Simulation summary

Crystal & Method & Remark & Reaction energy (electronic) [eV] & Gibbs free energy of reaction at 200 °C and 1 bar partial pressure of each gas [eV] & Gibbs free energy of reaction at 300 °C and 1 bar partial pressure of each gas [eV] & Gibbs free energy of reaction at 400 °C and 1 bar partial pressure of each gas [eV] \\
\hline
MoO2Cl2(g) + 3 CH3CH2OH(g) → Mo(s) + 3 CH3CHO(g) + 2 HCl(g) + 2 H2O(g) & optB88-vdW//rev-vdW-DF2 & this method missed its lab check, putting depositions too far uphill & 3.36 & 0.85 & 0.42 & -0.02 \\
the reaction Ru(CO)4(g) → Ru(s) + 4 CO(g) & r2SCAN+rVV10//rev-vdW-DF2 & this method missed its lab check, putting depositions too far uphill & 2.05 & -0.07 & -0.47 & -0.86 \\